First-principles data

r2SCAN+rVV10 predicts that AgCuZnSnTe₄(1 0 1) surface [No. 82] has a surface energy γ of 0.49 J/m2.
r2SCAN+rVV10 predicts that Cu₂GeTeSe₂ [No. 9] has an average volume per atom of 22.8 Å³/atom.
r2SCAN gives Cu₃PSe₂S₂ [No. 113] a calculated density of 4.91 g/cm^3, an energy above the convex hull of competing phases of 18 meV atom⁻¹ and a cohesive energy (E_coh) of 3.53 eV per atom.
r2SCAN+rVV10 predicts that WMoSe2S2 [P-6m2] has a calculated density of 7.10 g/cm^3, an energy above the convex hull of competing phases of 20 meV atom⁻¹ and a cohesive energy (E_coh) of 5.14 eV per atom.
DD-RSH-CAM with spin-orbit coupling predicts that Rb2SrHfO4 [P2/c] has a calculated E_gap of 6.75 eV.
r2SCAN+rVV10 gives the cesium copper gold sulfide Cs₂Cu₃Au₃S₄ [No. 164] an average volume per atom of 27.0 Å³/atom.
HSE06 gives NbSbO₄ [No. 15] a calculated direct band gap of 3.33 eV. Experiment gives NbSbO4 (Pna21) a band gap of 3.12 eV (powder).
r2SCAN predicts that the tantalum gold nitride Ta₆Au₃N₂ [No. 12] has a calculated density of 16.67 g/cm^3, an energy above the convex hull of competing phases of 70 meV atom⁻¹, a cohesive energy (E_coh) of 6.69 eV per atom and a DOS at the Fermi level of 0.62 per eV per atom.
r2SCAN gives PtRhSbTe₃(0 0 1) surface [No. 4] (slab: large) a r2SCAN Ead(OH) of 0.63 eV, a r2SCAN Ead(OOH) of 3.88 eV and an adsorption energy of OH relative to that of OOH at the r²SCAN level of -3.25 eV.
HSE06 gives the iron zirconium ruthenium telluride FeZr₄Ru₃Te₄ [No. 121] a calculated E_gap of 1.80 eV.
HSEsol gives Ag₁₆Mg₇SnGe₈Se₃₂ [No. 1] an average volume per atom of 25.2 Å³/atom.
r2SCAN predicts that the zirconium iron silicide ZrFe₂Si₂ [No. 139] has a largest atomic magnetic moment of 2.55 μ_B, a volume magnetization μ0M of 0.83 T and an abs(P(EF)) of 36 %.
r2SCAN predicts that MgSc2ZrO6 [Ibca] has a calculated direct band gap of 4.72 eV.
r2SCAN gives the (0 1 0) face of thallium vanadium oxide TlVO₃ [No. 57] a surface energy γ of 0.23 J/m2.
r2SCAN predicts that the titanium platinum silicide TiPt₅Si [No. 123] has a total magnetic moment per atom of 0.00 μ_B/atom.
r2SCAN+rVV10 gives Ba₅Sb₂P [No. 15] a calculated density of 4.70 g/cm^3, an energy above the convex hull of competing phases of 59 meV atom⁻¹, a cohesive energy (E_coh) of 3.73 eV per atom and a DOS at the Fermi level of 0.04 per eV per atom.